Simulation summary

r2SCAN+U+rVV10 gives Ni(NO3)2 [P-1] a mass density of 2.86 g cm⁻³ and an energy relative to competing phases of 64 meV per atom.
r2SCAN+rVV10 gives the (3 1 0) face of tetragonal TlIn₃Se₄ [I422] an E_surf of 0.37 J/m2.